Simulation summary

Ni2AuCu in I-4m2, tetragonal, V(Au)^{×}, 32-atom cell by N12 -> N(E) within ~0.4 eV of EF 1.437 states/eV per atom, near-EF spin polarization -22.92 %, net magnetic moment of the simulation cell (spin only) 3.574 μ_B, largest local spin magnetic moment μ_spin 0.270 μ_B